DFT results

SSc6Se5 [C2/m], (010) facet, 11.4 Å film by LDA -> electronic DOS in a window of about ±0.2 eV centered on the Fermi energy 0.368 states/eV per atom
Mg2IrZn2 [C2/c] by r²SCAN -> electronic DOS in a window of about ±0.2 eV centered on the Fermi energy 0.356 states/eV per atom
PoTi [P6_3/mmc], (11-20) facet, 7.4 Å film by TM -> electronic DOS in a window of about ±0.4 eV centered on the Fermi energy 1.035 states/eV per atom
VRh2 [Pnma] by r²SCAN+SOC -> electronic DOS in a window of about ±0.4 eV centered on the Fermi energy 0.867 states/eV per atom
Cu4PtRh [P4/mmm] by r²SCAN -> cell volume per atom 12.6 Å^3/atom
InS2Te [R-3m], (10-10) facet, 6.5 Å film by HSE06 (remark: doubtful) -> electronic DOS in a window of about ±0.2 eV centered on the Fermi energy 0.244 states/eV per atom
FeMn2Si [I4/mmm], neutral vacancy on the Mn sublattice (next to 4 Fe and 4 Mn), 32-atom cell, from the pure elements by PBEsol (remark: doubtful) -> defect formation enthalpy ΔHf 1.87 eV
NiSiZr [P4/nmm], Cu dopant on a Ni site, 1 in 8 by SOGGA -> electronic DOS in a window of about ±0.4 eV centered on the Fermi energy 0.588 states/eV per atom
Ag3Cu [P4/mmm], (110) surface, 4.0 Å film by PBEsol -> computed energy band gap 0.00 eV
PtSe4, Sb substituting for Pt in a sheet, 1 in 4 by r²SCAN -> computed E_LUMO − E_HOMO 0.000 eV
Hf3P [Cmcm] by HSE06 -> electronic DOS in a window of about ±0.4 eV centered on the Fermi energy 0.419 states/eV per atom
PbSnSe2 [P-1] by CAM-B3LYP -> computed largest energy gap near the Fermi level 1.737 eV, computed E_LUMO − E_HOMO 1.737 eV
Si3Y4Zr [P-31m], Hf dopant on a Zr site, 1 in 4 by PBEsol -> ΔE_sub 0.16 eV
Al4CuNi [P-3m1], neutral vacancy on the Ni sublattice, 24-atom cell, from the pure elements by PBEsol -> defect formation enthalpy ΔHf 1.56 eV
Heusler FeCo2Ge [Fm-3m], Ti substituting for Fe, 1 in 8 by r²SCAN -> ΔE_sub -0.90 eV
CdPb4S5 [I4], (110) facet, 12.9 Å film by PBEsol -> surface energy 0.32 J m-2
half-Heusler TiPtGe [F-43m], Na substituting for Ge, 1 in 8 by AM05 -> highest spin magnetic moment among all atomic sites 0.252 Bohr magnetons
Ta3Ir5 [Cmmm], neutral Ta vacancy (next to 8 Ir and 4 Ta), 32-atom cell, Ir-rich by r²SCAN -> defect formation enthalpy ΔHf 0.88 eV
IrPd5 [P-6m2], (11-20) surface, 8.2 Å film by r²SCAN -> vacuum work function 4.83 eV
ordered Mg0.5Cd0.5Se0.75Te0.25 [R3m], (11-20) facet, 4.3 Å film by r²SCAN -> surface energy 0.34 J m-2
ordered Sn0.1875Ge0.1875Si0.625 [Cm], neutral vacancy on the Sn sublattice (next to 1 Ge and 3 Si), 32-atom cell, from the pure elements by HSE06 (remark: doubtful: it includes the strain energy of another functional's geometry) -> defect formation enthalpy ΔHf 3.75 eV
FeMnSi2 [P4/mmm], neutral vacancy on the Si sublattice, 32-atom cell, from the pure elements by PBEsol -> defect formation enthalpy ΔHf 2.58 eV
Ba2Cd2Cu2S5 [C2/m], (100) facet, 13.2 Å film by r²SCAN+SOC (remark: doubtful: it includes the strain energy of another functional's geometry) -> surface energy 0.54 J m-2
CaAl2O4 (monocalcium aluminate) [P2_1/m], C dopant on an O site (site 3 of 4), 12.5% C by HSE06 (remark: doubtful) -> highest spin magnetic moment among all atomic sites 1.080 Bohr magnetons